Task: estimate the PET-MAD-S 1.6 (machine-learned potential) result for LiAu2Sb (P4/mmm).
Answer: elastic stiffness coefficient c44 25.77 GPa and Poisson's ratio (Voigt–Reuss–Hill average) 0.405

Q: What does PET-OMat-S (machine-learned potential) give for Al3AgPr (I4mm)?
A: The elastic stiffness coefficient c44 is 50.66 GPa, the Poisson's ratio (Voigt–Reuss–Hill average) is 0.270, the isotropic aggregate VP is 5.037 km s⁻¹, the polycrystalline shear wave velocity is 2.826 km s⁻¹ and the θD from elastic constants is 340.2 K.